Calculated properties

| compound | symmetry | theory | result |
|---|---|---|---|
| YRh2In2 | P21/m | r²SCAN | unscreened free-carrier plasma energy ħω_p 3.57 eV; minimum Drude plasma frequency over polarization directions 2.71 eV; lowest plasmon energy 11.97 eV; Q_LSP (−ε′/ε″) at 633 nm 0.14; solar absorptance αs (opaque) 44 %; luminous transmittance of a 10 nm thick film 31 % |
| Ag3Sc2GeSe6 | C2/m | r²SCAN | unscreened free-carrier plasma energy ħω_p 1.85 eV; minimum Drude plasma frequency over polarization directions 1.60 eV; lowest plasmon energy 16.51 eV; solar absorptance αs (opaque) 67 %; luminous transmittance of a 10 nm thick film 48 %; hyperbolic spectral bandwidth Δ(ħω) 0.00 eV |
| tetragonal La2ScIr4Ga3 intermetallic | P-4m2, no. 115 | r²SCAN | unscreened free-carrier plasma energy ħω_p 3.17 eV; minimum Drude plasma frequency over polarization directions 2.97 eV; lowest plasmon energy 13.94 eV; solar absorptance αs (opaque) 47 %; luminous transmittance of a 10 nm thick film 24 %; hyperbolic spectral bandwidth Δ(ħω) 0.00 eV |
| V3MoB4 | Pmm2 | r²SCAN | unscreened free-carrier plasma energy ħω_p 4.70 eV; minimum Drude plasma frequency over polarization directions 3.93 eV; Q_LSP (−ε′/ε″) at 633 nm 0.06; solar absorptance αs (opaque) 42 %; luminous transmittance of a 10 nm thick film 24 %; hyperbolic spectral bandwidth Δ(ħω) 0.00 eV |
| tetragonal Ag2ZnAlSe4 (silver zinc aluminum selenide) | I-4, no. 82 | r2SCAN+rVV10 | unscreened free-carrier plasma energy ħω_p 2.03 eV; minimum Drude plasma frequency over polarization directions 1.93 eV; lowest plasmon energy 15.38 eV; solar absorptance αs (opaque) 77 %; luminous transmittance of a 10 nm thick film 88 %; hyperbolic spectral bandwidth Δ(ħω) 0.00 eV |
| orthorhombic Sc3Ir2Zn intermetallic | Cmmm, no. 65 | r²SCAN | unscreened free-carrier plasma energy ħω_p 4.50 eV; minimum Drude plasma frequency over polarization directions 4.14 eV; lowest plasmon energy 13.32 eV; Q_LSP (−ε′/ε″) at 633 nm 0.21; solar absorptance αs (opaque) 42 %; luminous transmittance of a 10 nm thick film 30 % |
| rhombohedral Sc4Pt3Zn intermetallic | R-3m, no. 166 | r²SCAN | unscreened free-carrier plasma energy ħω_p 4.73 eV; minimum Drude plasma frequency over polarization directions 4.28 eV; lowest plasmon energy 12.41 eV; Q_LSP (−ε′/ε″) at 633 nm 0.78; solar absorptance αs (opaque) 39 %; luminous transmittance of a 10 nm thick film 56 % |
| rhombohedral Ca3Mg2Ni7 intermetallic | R-3m, no. 166 | r²SCAN | unscreened free-carrier plasma energy ħω_p 2.66 eV; minimum Drude plasma frequency over polarization directions 2.33 eV; lowest plasmon energy 10.38 eV; Q_LSP (−ε′/ε″) at 633 nm 0.42; solar absorptance αs (opaque) 38 %; luminous transmittance of a 10 nm thick film 31 % |
| orthorhombic AgAu4Sb (silver gold antimonide) | Cmmm, no. 65 | r²SCAN | unscreened free-carrier plasma energy ħω_p 6.74 eV; minimum Drude plasma frequency over polarization directions 6.06 eV; lowest plasmon energy 10.03 eV; Q_LSP (−ε′/ε″) at 633 nm 0.51; solar absorptance αs (opaque) 29 %; luminous transmittance of a 10 nm thick film 20 % |
| orthorhombic ZrVCo intermetallic | Imma, no. 74 | r²SCAN | unscreened free-carrier plasma energy ħω_p 3.58 eV; minimum Drude plasma frequency over polarization directions 3.45 eV; lowest plasmon energy 9.40 eV; Q_LSP (−ε′/ε″) at 633 nm 0.08; solar absorptance αs (opaque) 38 %; luminous transmittance of a 10 nm thick film 15 % |
| orthorhombic YSc2Ag intermetallic | Pnma, no. 62 | r²SCAN | unscreened free-carrier plasma energy ħω_p 1.33 eV; minimum Drude plasma frequency over polarization directions 1.14 eV; lowest plasmon energy 12.09 eV; Q_LSP (−ε′/ε″) at 633 nm 0.22; solar absorptance αs (opaque) 43 %; luminous transmittance of a 10 nm thick film 29 % |
| tetragonal ordered SrMg0.8Zn0.2 | P4/mmm, no. 123 | r²SCAN | unscreened free-carrier plasma energy ħω_p 4.24 eV; lowest plasmon energy 8.86 eV; Q_LSP (−ε′/ε″) at 633 nm 0.45; solar absorptance αs (opaque) 34 %; luminous transmittance of a 10 nm thick film 38 %; hyperbolic spectral bandwidth Δ(ħω) 0.00 eV |
| Mg2Ag9In | P4/mmm | r²SCAN | unscreened free-carrier plasma energy ħω_p 7.43 eV; minimum Drude plasma frequency over polarization directions 6.67 eV; lowest plasmon energy 7.36 eV; Q_LSP (−ε′/ε″) at 633 nm 3.7; solar absorptance αs (opaque) 15 %; luminous transmittance of a 10 nm thick film 47 % |
| Ca2Pd5Au5 | Pmmm | r²SCAN | unscreened free-carrier plasma energy ħω_p 4.50 eV; minimum Drude plasma frequency over polarization directions 3.73 eV; lowest plasmon energy 6.91 eV; Q_LSP (−ε′/ε″) at 633 nm 0.30; solar absorptance αs (opaque) 40 %; luminous transmittance of a 10 nm thick film 26 % |
| orthorhombic Sr2AlSi3 (strontium aluminum silicide) | Imm2, no. 44 | r²SCAN | unscreened free-carrier plasma energy ħω_p 3.90 eV; minimum Drude plasma frequency over polarization directions 3.14 eV; lowest plasmon energy 13.38 eV; solar absorptance αs (opaque) 50 %; luminous transmittance of a 10 nm thick film 42 %; hyperbolic spectral bandwidth Δ(ħω) 0.00 eV |
| cubic TaVMn4 intermetallic | F-43m, no. 216 | r²SCAN | unscreened free-carrier plasma energy ħω_p 1.77 eV; lowest plasmon energy 9.85 eV; solar absorptance αs (opaque) 38 %; luminous transmittance of a 10 nm thick film 15 %; average interband ε₂ between 800 and 2500 nm 58 |
| orthorhombic YIrSb (yttrium iridium antimonide) | Pnma, no. 62 | r²SCAN | unscreened free-carrier plasma energy ħω_p 3.68 eV; minimum Drude plasma frequency over polarization directions 2.91 eV; lowest plasmon energy 17.24 eV; solar absorptance αs (opaque) 52 %; luminous transmittance of a 10 nm thick film 37 %; hyperbolic spectral bandwidth Δ(ħω) 0.00 eV |
| tetragonal LiSr2Pt4Si3 (lithium strontium platinum silicide) | P-4m2, no. 115 | r²SCAN | unscreened free-carrier plasma energy ħω_p 4.25 eV; minimum Drude plasma frequency over polarization directions 3.33 eV; lowest plasmon energy 15.01 eV; Q_LSP (−ε′/ε″) at 633 nm 0.71; solar absorptance αs (opaque) 39 %; luminous transmittance of a 10 nm thick film 44 % |
| tetragonal Ni5Cu2Sb (nickel copper antimonide) | I4/mmm, no. 139 | r²SCAN | unscreened free-carrier plasma energy ħω_p 3.90 eV; minimum Drude plasma frequency over polarization directions 3.73 eV; lowest plasmon energy 16.01 eV; Q_LSP (−ε′/ε″) at 633 nm 0.50; solar absorptance αs (opaque) 36 %; luminous transmittance of a 10 nm thick film 26 % |
| tetragonal Mn2FeCuN (manganese iron copper nitride) | P4/mmm, no. 123 | r²SCAN | unscreened free-carrier plasma energy ħω_p 3.26 eV; minimum Drude plasma frequency over polarization directions 3.21 eV; lowest plasmon energy 13.38 eV; solar absorptance αs (opaque) 51 %; luminous transmittance of a 10 nm thick film 30 %; hyperbolic spectral bandwidth Δ(ħω) 0.00 eV |
| Pd9CuAl2 | P4/mmm | r²SCAN | unscreened free-carrier plasma energy ħω_p 4.49 eV; minimum Drude plasma frequency over polarization directions 4.25 eV; Q_LSP (−ε′/ε″) at 633 nm 0.45; solar absorptance αs (opaque) 32 %; luminous transmittance of a 10 nm thick film 23 %; hyperbolic spectral bandwidth Δ(ħω) 0.00 eV |
| orthorhombic ordered SrSn1.5Ge0.5 | Pmm2, no. 25 | r²SCAN | unscreened free-carrier plasma energy ħω_p 4.62 eV; minimum Drude plasma frequency over polarization directions 3.85 eV; lowest plasmon energy 11.57 eV; solar absorptance αs (opaque) 47 %; luminous transmittance of a 10 nm thick film 29 %; hyperbolic spectral bandwidth Δ(ħω) 0.61 eV |
| orthorhombic ordered In2.5Ga0.5Sn | Pbam, no. 55 | r²SCAN | unscreened free-carrier plasma energy ħω_p 7.69 eV; minimum Drude plasma frequency over polarization directions 7.20 eV; lowest plasmon energy 11.76 eV; Q_LSP (−ε′/ε″) at 633 nm 2.2; solar absorptance αs (opaque) 10 %; luminous transmittance of a 10 nm thick film 12 % |
| tetragonal Zr6Sn2O (zirconium tin oxide) | P4/mnc, no. 128 | r²SCAN | unscreened free-carrier plasma energy ħω_p 2.27 eV; minimum Drude plasma frequency over polarization directions 2.20 eV; lowest plasmon energy 16.04 eV; Q_LSP (−ε′/ε″) at 633 nm 0.10; solar absorptance αs (opaque) 43 %; luminous transmittance of a 10 nm thick film 29 % |